With HSE06 at r2SCAN's lattice, we obtain for Cl on C's site next to P on Si's site in 4H-SiC in P63mc (4H polytype, charge 0, Cs symmetry) an average distance between the defect P atom and 3 neighboring C atoms of 1.809 Å.